DFT results

r2SCAN+D3(BJ) run on Ca4Cd (P-1) finished: density of states within about 0.4 eV of the Fermi level = 0.875 states/eV per atom
DFT (r2SCAN) run on W3Mo3Al2C4 (P3m1) finished: density of states within about 0.4 eV of the Fermi level = 0.727 states/eV per atom
hybrid DFT (HSE06) run on TaNb2Mo3 (P2/m) finished: density of states within about 0.4 eV of the Fermi level = 0.613 states/eV per atom
DFT (PBEsol) run on Mg6Hf2ZrIn3 (C2/m) finished: density of states within about 0.4 eV of the Fermi level = 0.448 states/eV per atom
rev-vdW-DF2 run on Fe6Ni3SiGe2 (Imm2) finished: density of states within about 0.4 eV of the Fermi level = 0.846 states/eV per atom, spin polarisation near the Fermi level = -41.46 %, largest spin moment on one atom = 2.582 μB
DFT (r2SCAN) run on Ni3Sb (P6_3/mmc) finished: density of states within about 0.4 eV of the Fermi level = 0.760 states/eV per atom, highest zone-centre vibration of the computed cell = 259.5 cm⁻¹
DFT (PBEsol) run on Cr3PdN (Pm-3m) finished: density of states within about 0.4 eV of the Fermi level = 1.281 states/eV per atom, highest zone-centre vibration of the computed cell = 691.2 cm⁻¹
mBEEF run on La3AlC (Pm-3m) finished: density of states within about 0.4 eV of the Fermi level = 0.675 states/eV per atom
DFT (PBEsol) run on NiPd3In8 (Pm-3m) (remark: doubtful) finished: density of states within about 0.4 eV of the Fermi level = 0.359 states/eV per atom
DFT (PBEsol) run on GeSi5C5Sn (P3m1), pressure: 5 GPa finished: density of states within about 0.4 eV of the Fermi level = 0.127 states/eV per atom
hybrid DFT (HSE06) run on TaNi6Si4 (P-6m2) finished: density of states within about 0.4 eV of the Fermi level = 0.296 states/eV per atom
DFT (PBEsol) run on In3BiPt (Cm) finished: density of states within about 0.4 eV of the Fermi level = 0.433 states/eV per atom, highest zone-centre vibration of the computed cell = 157.7 cm⁻¹
DFT (r2SCAN) run on MnCoNi10 (C2/m) finished: density of states within about 0.4 eV of the Fermi level = 0.902 states/eV per atom, spin polarisation near the Fermi level = -68.41 %, largest spin moment on one atom = 3.596 μB
optB86b-vdW run on Rh3Cu6InSn2 (C2/m), [010], [100] shear strain component = +3% finished: density of states within about 0.4 eV of the Fermi level = 0.380 states/eV per atom
r2SCAN+D3(BJ) run on Nb4Se3S5 (Cm) finished: density of states within about 0.4 eV of the Fermi level = 0.514 states/eV per atom
DFT-LDA run on Sr2PdPtBi2 (Pc) finished: density of states within about 0.4 eV of the Fermi level = 0.455 states/eV per atom
MS0 run on Ba2Mn2FeCoP4 (C222) (remark: doubtful: a missing or small moment may come from starting with too little spin, or none) finished: density of states within about 0.4 eV of the Fermi level = 0.676 states/eV per atom
WC run on Ge5Sn3C6 (Cm) finished: density of states within about 0.4 eV of the Fermi level = 0.222 states/eV per atom
DFT (PBEsol) run on Y4Cu3AgSn2 (Cm) finished: density of states within about 0.4 eV of the Fermi level = 0.667 states/eV per atom, highest zone-centre vibration of the computed cell = 201.6 cm⁻¹
TM run on RuO2 (Pnnm), keeping the RuN2 lattice finished: density of states within about 0.4 eV of the Fermi level = 0.627 states/eV per atom
TASK run on GaInAsBi (P3m1) finished: density of states within about 0.4 eV of the Fermi level = 0.051 states/eV per atom
DFT (r2SCAN) run on Mo3WGe8 (Immm) finished: density of states within about 0.4 eV of the Fermi level = 0.206 states/eV per atom, highest zone-centre vibration of the computed cell = 265.6 cm⁻¹, energy of mixing from WGe2 and MoGe2 in the I4/mmm structure = -1.220 meV/atom
DFT (r2SCAN) run on HfIn3N4 (Pm-3m) finished: density of states within about 0.4 eV of the Fermi level = 0.255 states/eV per atom, shear modulus (Hill average) = 71.10 GPa, Young's modulus (Hill average) = 189.4 GPa, highest zone-centre vibration of the computed cell = 483.9 cm⁻¹, energy of mixing from HfN and InN in the Fm-3m structure = 155.8 meV/atom, Poisson's ratio (Hill average) = 0.332
DFT (r2SCAN) run on AuInPd (F-43m) finished: density of states within about 0.4 eV of the Fermi level = 0.426 states/eV per atom, highest zone-centre vibration of the computed cell = 166.9 cm⁻¹